compound & space group & case & functional & remark & result & experiment \\
\hline
platinum aluminum oxide (PtAlO2) & R-3m, rhombohedral & - & DFT-HSE06 & - & C33 774.5 GPa; C44 79.03 GPa; isotropic Poisson ratio (VRH) 0.276; aggregate compressional wave velocity VP 6.349 km/s; polycrystalline transverse sound velocity 3.534 km/s; Debye temperature (elastic) 538.5 K & - \\
AgCuAl6 intermetallic & P4/mmm, tetragonal & - & EAM (force field) & - & lowest optical phonon frequency at Γ (imaginary shown as negative) 90.41 cm⁻¹ & - \\
InAl3P2As2 & Cm & - & DFT-HSE06 & - & calculated minimum direct band gap 2.493 eV & - \\
Ca2Pt3Au3Al4 intermetallic & Cmmm, orthorhombic & - & PET-OMAD-S (machine-learned potential) & - & Debye temperature (elastic) 286.4 K & - \\
yttrium aluminum fluoride (YAlF6) & Fm-3m, cubic & - & DFT-r2SCAN & without LO-TO splitting & highest optical phonon frequency at Γ 660 cm⁻¹ & - \\
Ca4Zn intermetallic & I4/m, tetragonal & - & r2SCAN+SOC & - & density of states within about 0.2 eV of the Fermi energy 0.869 states/eV per atom & - \\
Al3InPSb3 & R3m, rhombohedral & - & PET-OMat-S (machine-learned potential) & - & lowest optical phonon frequency at Γ (imaginary shown as negative) 51.62 cm⁻¹ & - \\
strontium silver sulfide (SrAg2S2) & P-3m1, trigonal & - & vdW-DF3-opt1 & - & lowest optical phonon frequency at Γ (imaginary shown as negative) 68.55 cm⁻¹ & - \\
LaCu2Ga3 intermetallic & P6/mmm, hexagonal & - & DFT-HSE06 & - & cell volume per atom 17.6 A^3/atom & - \\
ZnPb3SeTe3 & Amm2, orthorhombic & - & rev-vdW-DF2 & - & ΔHf -0.39 eV atom⁻¹ & - \\
LaCN2I & P21/m & - & r2SCAN+rVV10 & - & cell volume per atom 18.4 A^3/atom & - \\
Zr2ZnIn intermetallic & Pmmm, orthorhombic & - & PET-OMAD-S (machine-learned potential) & without LO-TO splitting & highest optical phonon frequency at Γ 197 cm⁻¹ & - \\
Cd2Si2PSbAs2 & C2, monoclinic & under uniaxial strain of -1% in the [010] direction & r2SCAN+D4+SOC & - & cell volume per atom 24.3 A^3/atom & - \\
GaAsO3 & R3m, rhombohedral & - & DFT-PBEsol & - & me* 0.36 m₀ & - \\
magnesium arsenide (MgAs2) & I4122, tetragonal & - & rMS-RPBEl & - & me* 0.17 m₀ & - \\
LiNbO3-type MgSiO3 & - & - & rMS-RPBEl & - & ΔHf -2.47 eV atom⁻¹ & MgSiO3 (phase not stated): formation enthalpy = -369.89 kcal/mol, or -3.208 eV/atom (298.15 K) \\